DFT results

crystal & theory & remark & Eth (thermochemical, 0 K) [eV] \\
\hline
ion-pair production in the gas phase (e + InCl3(NH3) → InCl2(NH3)⁺ + Cl⁻ + e) & CCSD(T)//ωB97X-D3(BJ) & not checked against measurements & 7.48 \\
dissociative electron ionisation of an isolated Re(O)H molecule giving neutral ReH, O⁺ and 2 outgoing electrons & r²SCAN-D4//ωB97X-D3(BJ) & not checked against measurements; includes a large, rough spin-orbit shift; a ground state's spin is unsure & 20.54 \\
the gas-phase ion-pair formation e⁻ + AuMe(NH3) → AuMe⁻ + NH3⁺ + e⁻ & ωB97M-V//ωB97X-D3(BJ) & not checked against measurements & 10.82 \\
gas-phase electron-impact dissociative ionization e + WHCl4 → WCl4⁺ + H + 2e & CCSD(T)//ωB97X-D3(BJ) & not checked against measurements & 10.04 \\
the gas-phase dissociative ionization e⁻ + IrO2F → IrO2 + F⁺ + 2 e⁻ & r²SCAN-D4//ωB97X-D3(BJ) & not checked against measurements & 21.95 \\
gas-phase ion-pair formation e⁻ + Ni(CO)2(NMe3) → Ni(CO)2⁻ + NMe3⁺ + e⁻ & r²SCAN-D4//ωB97X-D3(BJ) & not checked against measurements; the double hybrid and the other functionals disagree & 7.92 \\
gas-phase dissociative ionization e⁻ + PH(NMe2) → PH⁺ + NMe2 + 2 e⁻ & PBE0-D3(BJ)//ωB97X-D3(BJ) & not checked against measurements & 13.13 \\
gas-phase dissociative ionization e⁻ + SiMe3F → SiMe3⁺ + F + 2 e⁻ & ωB97M-V//ωB97X-D3(BJ) & not checked against measurements & 12.98 \\
the gas-phase dissociative ionization e⁻ + Ta(NEt2)3 → Ta(NEt2)2⁺ (rearranged) + NEt2 + 2 e⁻ & B2GP-PLYP-D3(BJ)//ωB97X-D3(BJ) & not checked against measurements; a ground state's spin is unsure & 9.28 \\
gas-phase dissociative electron attachment e⁻ + ZrCpF2 → ZrCpF⁻ + F & B2GP-PLYP-D3(BJ)//ωB97X-D3(BJ) & not checked against measurements; a ground state's spin is unsure & 6.20 \\
gas-phase dissociative ionization e⁻ + GaMe2(CH2Ph) → GaMe2⁺ + CH2Ph + 2 e⁻ & r²SCAN-D4//ωB97X-D3(BJ) & not checked against measurements & 8.49 \\
ion-pair production in the gas phase (e + HfOCl2 → HfCl2⁺ + O⁻ + e) & CCSD(T)//ωB97X-D3(BJ) & not checked against measurements & 13.46 \\